- C15 MgCu2: rVV10 longitudinal elastic wave velocity 4.93 km s⁻¹, transverse sound speed cT 2.50 km s⁻¹, TD 340 K; vs measured: Debye temperature 332 K (C15)